Computed values

## orthorhombic InGaN2 in Pmc2_1, +1.5% strain along [010], no Poisson relaxation
GFN1-xTB (tight binding) results
energy relative to the unstrained cell: 1.438 meV/atom
uniaxial stress, positive in tension: 2.046 GPa

## WSeTe, sheet, +2.4% biaxial strain in its plane
PET-MAD-S 1.6 (machine-learned potential) results
energy relative to the unstrained cell: 10.40 meV/atom
mean in-plane stress, positive in tension: 2.028 N/m

## CrTiN2 in P4/mmm, -2% uniaxial strain along [001]
PET-OMat-S (machine-learned potential) results
energy relative to the unstrained cell: 5.536 meV/atom
uniaxial stress, positive in tension: -10.17 GPa

## hafnium ditelluride, 2D form, in-plane strain: +3%, biaxial
PW91 results
energy relative to the unstrained cell: 12.98 meV/atom
mean in-plane stress, positive in tension: 1.548 N/m

## tetragonal Hg2SnSe4 in I-4, ε_biax = -1% in the (001) plane
DFT (LDA) results
energy relative to the unstrained cell: 1.002 meV/atom
mean in-plane stress, positive in tension: -0.585 GPa

## tetragonal NaAlTe2 in I4/mcm, uniaxially strained by +4.5% along [100]
SCAN results
energy relative to the unstrained cell: -0.450 meV/atom
uniaxial stress, positive in tension: -0.040 GPa

## hexagonal InGaS2 in P-6m2, ε_biax = +1.5% in the (0001) plane
DFT (LDA) results
energy relative to the unstrained cell: 3.573 meV/atom
mean in-plane stress, positive in tension: 1.667 GPa

## cubic aluminium phosphide, ε_biax = -1% in the (001) plane
PET-OMat-S (machine-learned potential) results
energy relative to the unstrained cell: 1.739 meV/atom
mean in-plane stress, positive in tension: -1.325 GPa

## Mg3CdZn2Se6 in P3m1, +1.12% shear strain between [1-100] and [0001]
MACE-MPA-0 (machine-learned potential) results
energy relative to the unstrained cell: 0.159 meV/atom
shear stress: 0.171 GPa

## 2H-tungsten diselenide in P6_3/mmc, -3.6% equibiaxial strain in (0001), other strain components zero
PET-OMat-S+D3(BJ) (machine-learned potential) results
energy relative to the unstrained cell: 40.31 meV/atom
mean in-plane stress, positive in tension: -9.647 GPa

## tetragonal Ca2TiGeN4 in I-4, uniaxially strained by -3% along [100]
DFT-PBEsol results
energy relative to the unstrained cell: 4.871 meV/atom
uniaxial stress, positive in tension: -3.577 GPa

## Li2MnFeO4 in P2, +1.5% uniaxial strain along [010], other dimensions held
PET-OMat-S (machine-learned potential) results
energy relative to the unstrained cell: 1.100 meV/atom
uniaxial stress, positive in tension: 2.470 GPa

## monoclinic PtCu3 in C2/m, ε_biax = -0.75% in the (100) plane
MACE-MPA-0 (machine-learned potential) results
energy relative to the unstrained cell: 1.395 meV/atom
mean in-plane stress, positive in tension: -2.326 GPa

## orthorhombic ScIn2GaN4 in Cmmm, uniaxially strained by +0.75% along [001]
PET-OMat-S (machine-learned potential) results
energy relative to the unstrained cell: 0.376 meV/atom
uniaxial stress, positive in tension: 1.349 GPa

## tetragonal AlIn2GaAs4 in P-42m, uniaxially strained by +1.6% along [001]
DFT-PBEsol results
energy relative to the unstrained cell: 1.191 meV/atom
uniaxial stress, positive in tension: 0.980 GPa

## tetragonal BST50 in P4/mmm, +2.4% strain along [100], no Poisson relaxation
PET-OMAD-S (machine-learned potential) results
energy relative to the unstrained cell: 6.792 meV/atom
uniaxial stress, positive in tension: 7.277 GPa

## rhombohedral Pt3NiAl4 in R3, uniaxially strained by -1% along [1-100]
PET-MAD-S 1.6 (machine-learned potential) results
energy relative to the unstrained cell: 0.797 meV/atom
uniaxial stress, positive in tension: -1.946 GPa

## monoclinic GeSi11 in Cm, +3.6% equibiaxial strain in (001), other strain components zero
DFT-PBE results
remark: doubtful
energy relative to the unstrained cell: 32.75 meV/atom

## chalcopyrite copper indium diselenide, uniaxially strained by +1.5% along [110]
PBEsol+D3(BJ) results
energy relative to the unstrained cell: 0.911 meV/atom
uniaxial stress, positive in tension: 0.921 GPa

## orthorhombic KLaTi2O6 in Amm2, [100], [001] shear strain component = +3.38%
MACE-MPA-0 (machine-learned potential) results
energy relative to the unstrained cell: 4.040 meV/atom
shear stress: 3.134 GPa

## zinc-blende boron nitride, ε_biax = +2% in the (001) plane
CHGNet 0.3.0 (machine-learned potential) results
energy relative to the unstrained cell: 7.029 meV/atom
mean in-plane stress, positive in tension: 9.240 GPa

## rhombohedral MgZnO2 in R-3m, ε_biax = -2.4% in the (0001) plane
CHGNet 0.3.0 (machine-learned potential) results
energy relative to the unstrained cell: 10.51 meV/atom
mean in-plane stress, positive in tension: -7.483 GPa

## Al8P3As5 in R3m, -1% biaxial strain in the (0001) plane
PET-OMAD-S (machine-learned potential) results
energy relative to the unstrained cell: 2.162 meV/atom
mean in-plane stress, positive in tension: -1.619 GPa

## trigonal TiSn2S3Se3 in P3m1, uniaxially strained by -1.6% along [1-100]
SevenNet-l3i5+D3(BJ) (machine-learned potential) results
energy relative to the unstrained cell: 1.656 meV/atom
uniaxial stress, positive in tension: -1.467 GPa